DFT results

| Compound | Symmetry | Case | measured | Method | Remark | Result |
|---|---|---|---|---|---|---|
| NaInSe2 | R-3m | As substituting for Se, 1 in 14 | - | PBEsol | - | cell length a 3.950 Å; c-axis lattice parameter 21.11 Å; mean dopant–neighbour distance over the 6 closest atoms 2.878 Å; ΔV/V (per-atom volumes) 0.275 % |
| HfZrCl8 | P2 | - | - | PBE+D3(BJ) | - | maximum zone-centre vibrational frequency of the computational cell 393.4 cm^-1; alloy formation enthalpy from the P2/c parent compounds HfCl4 and ZrCl4 -0.108 meV/atom |
| ZrTiGe2O8 | Immm, orthorhombic | - | - | MACE-MPA-0 (machine-learned potential) | - | heat of formation -2.51 eV atom⁻¹ |
| cubic Laves phase lanthanum dialuminide | - | - | a = 8.12 Å (Cu2Mg type (C15)), density 4.74 g/cm³ (X-ray density) | PBEsol | - | cell length a 8.066 Å; theoretical density 4.882 g/cm³; mean NN distance 3.016 Å; mean interatomic distance between aluminum and its 6 nearest neighbouring atoms 2.852 Å |
| MnO2 | P42nm | H substituting for O, 1 in 24 | - | PBE | - | total magnetic moment per cell 0.948 μB; highest spin magnetic moment among all atomic sites 2.601 μB |
| In2Ga2AlAs5 | R3m, rhombohedral | (11-20) slab, 8.4 Å slab | - | HSEsol | - | calculated minimum direct energy gap 1.665 eV |
| Sn3SiO8 | Pmmm | - | - | rigid-ion Morse (force field) | - | average volume per atom 11.1 Å3/atom |
| W2S3Te | Pmn21 | sheet, 2 layers | - | HSE06@PBE | doubtful | electron affinity (EA) 4.74 eV |
| GaAl4N5 | R3m | - | - | MACE-MPA-0 (machine-learned potential) | - | heat of formation -1.27 eV atom⁻¹ |
| ZnWO4 | C2/c | sheet, 2 layers | - | rVV10 | - | IP 7.67 eV |
| CoAuSi4 | C2/m, monoclinic | neutral antisite Si on the Au sublattice, -0.8% biaxial strain in the (10-10) plane of the ordered structure, 24-atom supercell | - | PBEsol | - | density of electronic states g(E) within roughly 0.4 eV on either side of the Fermi level 0.331 states/eV per atom |
| β-Ag2Te | P21/c | (001) surface, 3.8 Å film | - | optB88-vdW | doubtful: it includes the strain energy of another functional's geometry | surface formation energy 0.66 J/m2 |
| BaSrPb2O6 | Imm2, orthorhombic | - | - | PBEsol | - | average volume per atom 15.3 Å3/atom |
| Sn2SiGeS8 | - | sheet | - | LDA | - | IP 6.64 eV |
| cuprite (red copper oxide) | - | - | band gap 2.0 eV (0 K) | HSE03 | - | calculated minimum direct energy gap 1.700 eV |
| GeSi5N8 | Pm, monoclinic | - | - | PBE | - | mean interatomic distance between nitrogen and its 3 nearest neighbouring atoms 1.765 Å |